DFT results

1. GdScBi (I4/mmm, No. 139): GGA-PBE mass density 8.09 g/cm³, formation energy with respect to competing phases -14 meV/atom, cohesive energy (E_coh) 4.09 eV atom⁻¹, DOS(EF) 1.50 per eV per atom
2. Gd3O2Cl5 (P21/m, No. 11): r2SCAN+rVV10 mass density 5.73 g/cm³, formation energy with respect to competing phases 50 meV/atom, cohesive energy (E_coh) 5.62 eV atom⁻¹
3. MnSbF8 (P-1, No. 2): r2SCAN+U+rVV10 mass density 3.87 g/cm³, formation energy with respect to competing phases 25 meV/atom
4. Rb2SiI6 (Fm-3m): r2SCAN+rVV10 mass density 4.54 g/cm³, formation energy with respect to competing phases 79 meV/atom, cohesive energy (E_coh) 2.59 eV atom⁻¹
5. EuBeSiS4 (I222): r2SCAN+rVV10 mass density 3.61 g/cm³, formation energy with respect to competing phases 7 meV/atom, cohesive energy (E_coh) 4.75 eV atom⁻¹
6. Li5GaS4 (P21/m, No. 11): r2SCAN meta-GGA mass density 2.30 g/cm³, formation energy with respect to competing phases 15 meV/atom, cohesive energy (E_coh) 3.62 eV atom⁻¹
7. MgF2·4H2O (C2/m): r2SCAN+D3 mass density 1.64 g/cm³, formation energy with respect to competing phases 39 meV/atom
8. BeGeF4 (P21, No. 4): r2SCAN+rVV10 mass density 3.35 g/cm³, formation energy with respect to competing phases 25 meV/atom, cohesive energy (E_coh) 4.76 eV atom⁻¹
9. LaFe2Ge2 (I4/mmm, No. 139): r2SCAN meta-GGA mass density 7.18 g/cm³, formation energy with respect to competing phases 43 meV/atom, cohesive energy (E_coh) 4.64 eV atom⁻¹, DOS(EF) 0.55 per eV per atom
10. CsCuF4 (P4/nmm, No. 129): r2SCAN meta-GGA mass density 4.82 g/cm³, cohesive energy (E_coh) 3.51 eV atom⁻¹
11. CsAuBr4 (C2/c, No. 15): r2SCAN+rVV10 mass density 5.12 g/cm³, formation energy with respect to competing phases -10 meV/atom, cohesive energy (E_coh) 2.63 eV atom⁻¹
12. CsZn4SbAs2 (P4/mmm): r2SCAN meta-GGA mass density 5.59 g/cm³, formation energy with respect to competing phases 15 meV/atom, cohesive energy (E_coh) 2.19 eV atom⁻¹, DOS(EF) 0.03 per eV per atom
13. LaAg (Cmcm, No. 63): r2SCAN meta-GGA mass density 7.13 g/cm³, formation energy with respect to competing phases 10 meV/atom, cohesive energy (E_coh) 3.66 eV atom⁻¹, DOS(EF) 0.90 per eV per atom
14. thallium tetrafluoroaluminate (P2/c, No. 13): r2SCAN meta-GGA mass density 5.17 g/cm³, formation energy with respect to competing phases 69 meV/atom, cohesive energy (E_coh) 4.73 eV atom⁻¹ [expt.: TlAlF4 (tetragonal, P4/mmm): density = 6.09 g/cm³]
15. FeCrO2(OH)2 (Fdd2, No. 43): r2SCAN meta-GGA mass density 4.50 g/cm³, formation energy with respect to competing phases 21 meV/atom, cohesive energy (E_coh) 4.69 eV atom⁻¹
16. PbThCl8 (Cm, No. 8): r2SCAN+rVV10 mass density 3.48 g/cm³, formation energy with respect to competing phases 127 meV/atom, cohesive energy (E_coh) 3.64 eV atom⁻¹
17. AgMnCl3 (R32): r2SCAN+rVV10 mass density 4.03 g/cm³, formation energy with respect to competing phases 22 meV/atom, cohesive energy (E_coh) 3.36 eV atom⁻¹
18. CaGaSn (P63/mmc, No. 194): r2SCAN meta-GGA mass density 4.95 g/cm³, cohesive energy (E_coh) 3.32 eV atom⁻¹, DOS(EF) 0.10 per eV per atom
19. MgCd2S3 (Cmc21, No. 36): r2SCAN+rVV10 mass density 3.96 g/cm³, formation energy with respect to competing phases 17 meV/atom, cohesive energy (E_coh) 3.36 eV atom⁻¹
20. MnCoSn (Cmcm, No. 63): r2SCAN meta-GGA mass density 8.36 g/cm³ [expt.: MnCoSn (Ni2In type, P63/mmc): density = 9.17 g/cm³ (295 K, X-ray density, X-ray powder diffraction)]
21. Ag2GeTe3 (Cc, No. 9): r2SCAN+rVV10 mass density 6.09 g/cm³, formation energy with respect to competing phases 13 meV/atom, cohesive energy (E_coh) 3.04 eV atom⁻¹
22. potassium hexachloropalladate(IV) (I4/mmm, No. 139): r2SCAN meta-GGA mass density 2.91 g/cm³, formation energy with respect to competing phases 108 meV/atom, cohesive energy (E_coh) 2.80 eV atom⁻¹
23. YbMg (Pm-3m): r2SCAN meta-GGA mass density 5.71 g/cm³, cohesive energy (E_coh) 1.97 eV atom⁻¹, DOS(EF) 1.17 per eV per atom
24. HgTaI2Br5 (P1): r2SCAN+D4 mass density 5.18 g/cm³, formation energy with respect to competing phases 33 meV/atom